BEEF-vdW gives MnCrFe4Pt2Pd4 (space group P-1, no. 2) (remark: doubtful: it includes the strain energy of another functional's geometry) a formation energy referenced to the C2/m phases of MnFe2PtPd2 and CrFe2PtPd2 of 2.687 meV/atom.